DFT results

With r2SCAN meta-GGA, we obtain for a Zn atom (bonded to 4 O; 3.22 Å from the defect) at interstitial H (charge -1; as H on metal; nearest metals Ga at 1.6 Å, In at 2.1 Å, Zn at 2.6 Å, Zn at 3.2 Å and Zn at 3.3 Å) in InGaZnO4 (amorphous, quench rate = 3 K/ps) (remark: not checked against measurements; a learned potential made the glass; usually not the lowest form at this charge; includes a lasting rearrangement of the glass; without the cell's charged background, about 0.2 eV higher per unit of positive charge; with the core hole its sign may differ) an initial-state Zn 1s core-level binding energy shift relative to the Zn average in the defect-free film of -0.48 eV and a ΔE_B(Zn 1s, initial state) with respect to the same site in the defect-free cell of 0.15 eV.
With r2SCAN meta-GGA, we obtain for a Zn atom (bonded to 5 O; to 4 O without the defect; 2.63 Å from the defect) at interstitial H (charge -1; as a hydroxyl; nearest metals Zn at 2.3 Å, Ga at 2.5 Å, Ga at 2.5 Å, Zn at 2.6 Å and Zn at 2.8 Å) in non-crystalline In–Ga–Zn oxide with [In]:[Ga]:[Zn] = 2:1:2 (remark: not checked against measurements; a learned potential made the glass; metals trap two of the electrons, and in HSE06 such forms are almost never as stable as charge +1; without the cell's charged background, about 0.2 eV higher per unit of positive charge; with the core hole its sign may differ) an initial-state Zn 1s core-level binding energy shift relative to the Zn average in the defect-free film of -0.01 eV and a ΔE_B(Zn 1s, initial state) with respect to the same site in the defect-free cell of -0.21 eV.
With r2SCAN meta-GGA, we obtain for a Zn atom (bonded to 4 O; 3.84 Å from the defect) at an O vacancy (charge +2; the missing O was bonded to 1 In, 1 Ga and 2 Zn; nearest metals Zn at 1.9 Å, Ga at 2.0 Å, In at 2.0 Å, Zn at 2.7 Å and Zn at 3.7 Å) in non-crystalline In–Ga–Zn oxide with [In]:[Ga]:[Zn] = 2:1:1 (remark: not checked against measurements; a learned potential made the glass; includes a lasting rearrangement of the glass; without the cell's charged background, about 0.2 eV higher per unit of positive charge; with the core hole its sign may differ) an initial-state Zn 1s core-level binding energy shift relative to the Zn average in the defect-free film of -0.08 eV and a ΔE_B(Zn 1s, initial state) with respect to the same site in the defect-free cell of -0.06 eV.
Calculations on a Zn atom (bonded to 4 O; to 5 O without the defect; 2.33 Å from the defect) at an O vacancy holding one H (charge -1; as H on metal; the missing O was bonded to 1 In, 1 Ga and 2 Zn; nearest metals Zn at 2.0 Å, Ga at 2.0 Å, In at 2.1 Å, Zn at 2.3 Å and Zn at 3.4 Å) in non-crystalline In–Ga–Zn oxide with [In]:[Ga]:[Zn] = 1:1:2 with r2SCAN meta-GGA (remark: not checked against measurements; a learned potential made the glass; it may ionize in a larger cell; metals trap two of the electrons, and in HSE06 such forms are almost never as stable as charge +1; without the cell's charged background, about 0.2 eV higher per unit of positive charge; with the core hole its sign may differ) yield an initial-state Zn 1s core-level binding energy shift relative to the Zn average in the defect-free film of -0.02 eV and a ΔE_B(Zn 1s, initial state) with respect to the same site in the defect-free cell of 0.15 eV.
Calculations on a Zn atom (bonded to 4 O; 2.54 Å from the defect) at interstitial H (charge -1; as a hydroxyl; nearest metals In at 2.3 Å, Zn at 2.5 Å, In at 2.6 Å, Zn at 2.8 Å and In at 2.9 Å) in non-crystalline In–Ga–Zn oxide with [In]:[Ga]:[Zn] = 4:2:3 with r2SCAN meta-GGA (remark: not checked against measurements; a learned potential made the glass; metals trap two of the electrons, and in HSE06 such forms are almost never as stable as charge +1; includes a lasting rearrangement of the glass; without the cell's charged background, about 0.2 eV higher per unit of positive charge; with the core hole its sign may differ) yield an initial-state Zn 1s core-level binding energy shift relative to the Zn average in the defect-free film of -0.30 eV and a ΔE_B(Zn 1s, initial state) with respect to the same site in the defect-free cell of -0.05 eV.
With r2SCAN meta-GGA, we obtain for a Zn atom (bonded to 4 O; to 5 O without the defect; 2.56 Å from the defect) at an O vacancy holding one H (charge -1; as H on metal; the missing O was bonded to 2 In and 2 Zn; nearest metals Zn at 2.0 Å, In at 2.3 Å, In at 2.4 Å, Ga at 2.5 Å and Zn at 2.6 Å) in non-crystalline In–Ga–Zn oxide with [In]:[Ga]:[Zn] = 3:1:1 (remark: not checked against measurements; a learned potential made the glass; it may ionize in a larger cell; metals trap two of the electrons, and in HSE06 such forms are almost never as stable as charge +1; without the cell's charged background, about 0.2 eV higher per unit of positive charge; with the core hole its sign may differ) an initial-state Zn 1s core-level binding energy shift relative to the Zn average in the defect-free film of 0.24 eV and a ΔE_B(Zn 1s, initial state) with respect to the same site in the defect-free cell of 0.34 eV.
Calculations on a Zn atom (neighbours O at 1.91, 2.03 and 2.13 Å; H at 1.63 Å; nearest metal Zn at 2.93 Å; 1.63 Å from the defect) at interstitial H (charge -1; as H on metal; nearest metals Zn at 1.6 Å, Zn at 2.0 Å, Zn at 2.5 Å, Zn at 2.7 Å and Zn at 3.1 Å) in non-crystalline In–Ga–Zn oxide with [In]:[Ga]:[Zn] = 1:1:4 with r2SCAN meta-GGA (remark: not checked against measurements; a learned potential made the glass; usually not the lowest form at this charge; without the cell's charged background, about 0.2 eV higher per unit of positive charge; with the core hole its sign may differ) yield an initial-state Zn 1s core-level binding energy shift relative to the Zn average in the defect-free film of 0.28 eV and a ΔE_B(Zn 1s, initial state) with respect to the same site in the defect-free cell of 0.00 eV.
Calculations on a Zn atom (neighbours O at 1.87, 1.92, 2.00 and 2.02 Å; nearest metal Zn at 2.86 Å; 2.52 Å from the defect) at interstitial H (charge +1; as a hydroxyl; nearest metals Zn at 2.5 Å, In at 2.5 Å, Zn at 2.7 Å, In at 2.8 Å and Ga at 3.5 Å) in non-crystalline In–Ga–Zn oxide with [In]:[Ga]:[Zn] = 3:1:2 with r2SCAN meta-GGA (remark: not checked against measurements; a learned potential made the glass; includes a lasting rearrangement of the glass; without the cell's charged background, about 0.2 eV higher per unit of positive charge; with the core hole its sign may differ) yield an initial-state Zn 1s core-level binding energy shift relative to the Zn average in the defect-free film of 0.46 eV and a ΔE_B(Zn 1s, initial state) with respect to the same site in the defect-free cell of 0.44 eV.
Calculations on a Zn atom (bonded to 4 O; 4.00 Å from the defect) at interstitial H (charge +1; as a hydroxyl; nearest metals Zn at 2.4 Å, Zn at 2.5 Å, Zn at 2.5 Å, Zn at 2.6 Å and Ga at 2.8 Å) in non-crystalline In–Ga–Zn oxide with [In]:[Ga]:[Zn] = 1:3:6 with r2SCAN meta-GGA (remark: not checked against measurements; a learned potential made the glass; without the cell's charged background, about 0.2 eV higher per unit of positive charge; with the core hole its sign may differ) yield an initial-state Zn 1s core-level binding energy shift relative to the Zn average in the defect-free film of 0.36 eV and a ΔE_B(Zn 1s, initial state) with respect to the same site in the defect-free cell of 0.00 eV.
Calculations on a Zn atom (bonded to 4 O; 3.22 Å from the defect) at an O vacancy holding two H (charge 0; as two H on metals; the missing O was bonded to 3 In and 1 Zn; nearest metals Zn at 1.9 Å, In at 2.1 Å, In at 2.2 Å, In at 2.7 Å and Zn at 3.2 Å) in a-InZnO (In:Zn = 1:1) with r2SCAN meta-GGA (remark: not checked against measurements; a learned potential made the glass; with the core hole its sign may differ) yield an initial-state Zn 1s core-level binding energy shift relative to the Zn average in the defect-free film of -0.08 eV and a ΔE_B(Zn 1s, initial state) with respect to the same site in the defect-free cell of -0.04 eV.
With r2SCAN meta-GGA, we obtain for a Zn atom (bonded to 4 O; 3.56 Å from the defect) at an O vacancy holding two H (charge 0; as two H on metals; the missing O was bonded to 2 In and 1 Ga; nearest metals Ga at 1.8 Å, In at 2.1 Å, Zn at 3.0 Å, In at 3.2 Å and Zn at 3.4 Å) in non-crystalline In–Ga–Zn oxide with [In]:[Ga]:[Zn] = 5:1:6 (remark: not checked against measurements; a learned potential made the glass; includes a lasting rearrangement of the glass; with the core hole its sign may differ) an initial-state Zn 1s core-level binding energy shift relative to the Zn average in the defect-free film of 0.24 eV and a ΔE_B(Zn 1s, initial state) with respect to the same site in the defect-free cell of 0.03 eV.
Calculations on a Zn atom (bonded to 4 O; 2.18 Å from the defect) at an O vacancy (charge +2; the missing O was bonded to 3 In and 2 Zn; nearest metals Zn at 2.2 Å, In at 2.4 Å, In at 2.4 Å, Zn at 2.4 Å and In at 2.6 Å) in a-InZnO (In:Zn = 1:2) with r2SCAN meta-GGA (remark: not checked against measurements; a learned potential made the glass; without the cell's charged background, about 0.2 eV higher per unit of positive charge; with the core hole its sign may differ) yield an initial-state Zn 1s core-level binding energy shift relative to the Zn average in the defect-free film of 0.05 eV and a ΔE_B(Zn 1s, initial state) with respect to the same site in the defect-free cell of 0.22 eV.
Calculations on a Zn atom (bonded to 4 O; 3.72 Å from the defect) (the higher in shift of 2 such) at an O vacancy holding two H (charge +2; as one H on metal and a hydroxyl; the missing O was bonded to 2 Ga and 1 Zn; nearest metals Ga at 1.4 Å, Zn at 1.9 Å, Ga at 2.3 Å, Zn at 3.6 Å and Zn at 3.6 Å) in a-GaZnO (Ga:Zn = 1:5) with r2SCAN meta-GGA (remark: not checked against measurements; a learned potential made the glass; includes a lasting rearrangement of the glass; without the cell's charged background, about 0.2 eV higher per unit of positive charge; with the core hole its sign may differ) yield an initial-state Zn 1s core-level binding energy shift relative to the Zn average in the defect-free film of 0.09 eV and a ΔE_B(Zn 1s, initial state) with respect to the same site in the defect-free cell of -0.07 eV.
Calculations on a Zn atom (with a share of the trapped electrons; neighbours O at 1.99, 2.02 and 2.29 Å; nearest metal Ga at 2.51 Å; 1.57 Å from the defect) at an O vacancy (charge 0; the missing O was bonded to 2 Ga and 1 Zn; nearest metals Zn at 1.6 Å, Ga at 1.6 Å, Ga at 2.7 Å, Zn at 3.7 Å and Ga at 3.7 Å) in a-GaZnO (Ga:Zn = 1:1) with r2SCAN meta-GGA (remark: not checked against measurements; a learned potential made the glass; with the core hole its sign may differ) yield an initial-state Zn 1s core-level binding energy shift relative to the Zn average in the defect-free film of 0.51 eV and a ΔE_B(Zn 1s, initial state) with respect to the same site in the defect-free cell of 0.70 eV.
Calculations on a Zn atom (bonded to 5 O; 3.48 Å from the defect) at interstitial H (charge +1; as a hydroxyl; nearest metals Ga at 2.4 Å, Ga at 2.5 Å, Ga at 2.8 Å, Ga at 2.8 Å and In at 3.2 Å) in non-crystalline In–Ga–Zn oxide with [In]:[Ga]:[Zn] = 2:3:1 with r2SCAN meta-GGA (remark: not checked against measurements; a learned potential made the glass; without the cell's charged background, about 0.2 eV higher per unit of positive charge; with the core hole its sign may differ) yield an initial-state Zn 1s core-level binding energy shift relative to the Zn average in the defect-free film of 0.02 eV and a ΔE_B(Zn 1s, initial state) with respect to the same site in the defect-free cell of 0.12 eV.
Calculations on a Zn atom (bonded to 4 O; 2.35 Å from the defect) at interstitial H (charge -1; as a hydroxyl; nearest metals Ga at 2.3 Å, Zn at 2.3 Å, In at 2.6 Å, Ga at 2.8 Å and Ga at 3.0 Å) in non-crystalline In–Ga–Zn oxide with [In]:[Ga]:[Zn] = 1:2:1 with r2SCAN meta-GGA (remark: not checked against measurements; a learned potential made the glass; it may ionize in a larger cell; metals trap two of the electrons, and in HSE06 such forms are almost never as stable as charge +1; without the cell's charged background, about 0.2 eV higher per unit of positive charge; with the core hole its sign may differ) yield an initial-state Zn 1s core-level binding energy shift relative to the Zn average in the defect-free film of 0.18 eV and a ΔE_B(Zn 1s, initial state) with respect to the same site in the defect-free cell of 0.49 eV.
With r2SCAN meta-GGA, we obtain for a Zn atom (bonded to 5 O; 2.59 Å from the defect) at interstitial H (charge -1; as a hydroxyl; nearest metals Zn at 2.5 Å, Zn at 2.6 Å, In at 2.6 Å, In at 2.6 Å and In at 2.8 Å) in a-InZnO (In:Zn = 2:1) (remark: not checked against measurements; a learned potential made the glass; it may ionize in a larger cell; metals trap two of the electrons, and in HSE06 such forms are almost never as stable as charge +1; includes a lasting rearrangement of the glass; without the cell's charged background, about 0.2 eV higher per unit of positive charge; with the core hole its sign may differ) an initial-state Zn 1s core-level binding energy shift relative to the Zn average in the defect-free film of -0.11 eV and a ΔE_B(Zn 1s, initial state) with respect to the same site in the defect-free cell of 0.08 eV.
With r2SCAN meta-GGA, we obtain for a Zn atom (bonded to 5 O; to 4 O without the defect; 3.60 Å from the defect) at interstitial H (charge -1; as H on metal; nearest metals In at 1.7 Å, In at 2.1 Å, In at 3.1 Å, Ga at 3.2 Å and Ga at 3.4 Å) in non-crystalline In–Ga–Zn oxide with [In]:[Ga]:[Zn] = 4:1:1 (remark: not checked against measurements; a learned potential made the glass; usually not the lowest form at this charge; without the cell's charged background, about 0.2 eV higher per unit of positive charge; with the core hole its sign may differ) an initial-state Zn 1s core-level binding energy shift relative to the Zn average in the defect-free film of 0.01 eV and a ΔE_B(Zn 1s, initial state) with respect to the same site in the defect-free cell of -0.15 eV.
Calculations on a Zn atom (bonded to 4 O; 3.82 Å from the defect) at an O vacancy holding two H (charge 0; as two H on metals; the missing O was bonded to 2 In and 2 Zn; nearest metals Zn at 1.9 Å, Zn at 2.3 Å, In at 2.4 Å, In at 2.6 Å and Zn at 2.7 Å) in amorphous In-Zn oxide (In:Zn = 1:3) with r2SCAN meta-GGA (remark: not checked against measurements; a learned potential made the glass; includes a lasting rearrangement of the glass; with the core hole its sign may differ) yield an initial-state Zn 1s core-level binding energy shift relative to the Zn average in the defect-free film of 0.05 eV and a ΔE_B(Zn 1s, initial state) with respect to the same site in the defect-free cell of 0.01 eV.